Simulation summary

polar orthorhombic (Pca21) Hf0.5Zr0.5O2 with Yb on 18.8% of the cation sites and compensating vacancies on 4.69% of the O sites, stress-free, one quasi-random Hf13Zr13Yb6O61 cell by r2SCAN+rVV10 (remark: the polar phase is strongly distorted) => mean Bader charge of Yb 2.22 e, mean Bader charge of Hf 2.72 e, mean Bader charge of Zr 2.68 e, mean Bader charge of O -1.37 e
bare Cu(111), SiH2I2 adsorbed on a full inhibitor layer of butanethiol (bound by BuSH → C4H9S* + ½ H2; 6.1 per nm²), less one molecule per cell,, 1.48 nm² cell by r2SCAN+rVV10 => shortest distance from the molecule's I to the surface's Cu 3.66 Å, height of the precursor's Si above the undisturbed layer's top heavy atom -1.3 Å, net Bader charge of the adsorbed molecule -0.01 e
TiO2 with a rutile-type crystal structure, (101) film clamped to the lattice of SnO2, space group Pc, the ideal rutile cell's axes by r2SCAN+rVV10 (remark: not checked against measurements) => lattice constant a 4.728 Å, lattice constant b 4.747 Å, lattice constant c 2.940 Å, volume per formula unit 32.92 Å³, largest deviation of a cell angle from 90° 3.7 degrees
one Ni atom replacing one Al atom 2.3 Å under the Al-terminated (001) face of theta-phase CuAl2 by rev-vdW-DF2 (remark: this method missed its lab check on pure metals) => substitution energy (Ni taken from ferromagnetic solid Ni, Al returned to solid Al) -0.12 eV, segregation energy (from the like site 4.7 Å deep, negative if this site is favored) -0.09 eV
reduced-density amorphous InGaZnO4 (ρ = 5.24 g cm⁻³), Zn atom (bonded to 4 O; 2.81 Å from the defect) at interstitial H (charge -1; as H on metal; nearest metals Ga at 1.6 Å, Zn at 2.4 Å, Zn at 2.4 Å, Zn at 2.8 Å and In at 3.0 Å) by HSE06 on r2SCAN geometries (remark: such values missed their lab check; a learned potential made the glass; usually not the lowest form at this charge) => quadrupole coupling C_Q of ⁶⁷Zn 23.4 MHz
gaseous CF2=C=CF2, name: tetrafluoroallene by ωB97M-V//ωB97X-D3(BJ) => vertical ionization energy 10.92 eV, adiabatic ionization energy 10.08 eV, adiabatic electron affinity 0.57 eV
β-Si3N4, silicon–nitrogen divacancy, net charge -1, on 3-fold N (N–Si distance 1.73 Å) and 3-fold N (N–Si distances 1.73 to 1.74 Å) sites by r²SCAN (remark: the vacancy's electrons may be shared out unevenly) => Bader charge of N (one atom 2.6 Å from the defect's centre) -2.29 e, Bader charge of Si (one atom 2.7 Å from the defect's centre) 2.23 e, Bader charge of N (one atom 3.0 Å from the defect's centre) -2.31 e, Bader charge of N (one atom 3.3 Å from the defect's centre, the lower in value of 2 sorts there) -2.32 e, Bader charge of N (one atom 3.3 Å from the defect's centre, the higher in value of 2 sorts there) -1.56 e, Bader charge of Si (one atom 3.4 Å from the defect's centre, the lower in value of 2 sorts there) 2.36 e
gas-phase abstraction reaction of SiH2I2 with SiH3 to give SiH2I and SiH3I by transition-state theory with Eckart tunneling on ωB97M-V//ωB97X-D3(BJ) => log10 of the reaction probability per collision (100 °C, high-pressure limit) -8.0, log10 of the reaction probability per collision (200 °C, high-pressure limit) -7.3, log10 of the reaction probability per collision (300 °C, high-pressure limit) -6.7, log10 of the reaction probability per collision (400 °C, high-pressure limit) -6.4
SiGe (space group F-43m) doped with 7.3×10²⁰ cm⁻³ Tl occupying 3.12% of the Si sublattice, ordered alloy, periodically repeated neutral dopants, lattice constants fixed at the undoped r2SCAN values, no SOC by r²SCAN (remark: not checked against measurements) => energy of the conduction valley at L relative to the band edge (undoped host) 0.421 eV, change on doping in the energy of the conduction valley at L relative to the band edge 0.011 eV
the reaction SiH2I* → SiH2* + I* on Si-terminated C54-TiSi2(111) by optB88-vdW//rev-vdW-DF2 (remark: not checked against measurements) => reaction energy (each species adsorbed separately) -0.15 eV
HfO2 with the monoclinic P21/c structure and 25% cationic substitution by Zr, zero external stress, random alloy modelled by one Hf24Zr8O64 SQS by HSE => mean static permittivity (at fixed strain) 17.5, lowest principal static permittivity (at fixed strain) 14.7, middle principal static permittivity (at fixed strain) 18.0, highest principal static permittivity (at fixed strain) 19.8
In-Ga-Zn oxide (amorphous, 1:2:1 metal atomic ratio), O atom (neighbours Ga at 1.84 Å (which has 3 O), Zn at 1.91 Å (4 O), Zn at 1.92 Å (4 O); 3.19 Å from the defect) at an O vacancy (charge +1; the missing O was bonded to 1 In and 2 Ga; nearest metals Ga at 1.7 Å, In at 2.7 Å, Ga at 2.9 Å, Ga at 3.0 Å and Zn at 3.1 Å) by HSE06 on r2SCAN geometries (remark: not checked against measurements; a learned potential made the glass; this form is never the stable one in HSE06) => isotropic ¹⁷O hyperfine coupling -45.9 MHz, principal ¹⁷O hyperfine value (smallest in size) -35.7 MHz, principal ¹⁷O hyperfine value (middle in size) -35.9 MHz, principal ¹⁷O hyperfine value (largest in size) -66.1 MHz